First-principles data

Sn₂PbBaO₆ [P4/mmm, no. 123] by DFT (r2SCAN) -> calculated band gap 1.90 eV
MgScNO [Pbcm], at 3 GPa by hybrid DFT (HSE06) -> electron effective mass 0.63 m_e